First-principles data

Calculations on rhombohedral Sc₃IrO₆ [R-3] with r²SCAN yield a κ_L along the highest-κ direction at room temperature (r2SCAN, BTE) of 11.64 W m⁻¹ K⁻¹.
Calculations on monoclinic SrLaMnNbO₆ [Pc] with r2SCAN+U yield a ΔE_f of -3.20 eV atom⁻¹.
With r2SCAN+U, we obtain for the (111) face of triclinic Bi₂FeGaO₆ [P1] (remark: may be polar) a surface energy σ of 0.91 J/m2.
With r²SCAN, we obtain for NbNi4 [Imma] a plasma frequency anisotropy ω_p,mid/ω_p,max along the principal axes of 0.93, a planar-surface α_s of 35 %, a daylight transmittance at a film thickness of 10 nm of 9 %, a −ε_1/ε_2 at 633 nm of 0.00, a reflectance (633 nm) of 65 % and a ΔR between polarizations at 633 nm of 3 points.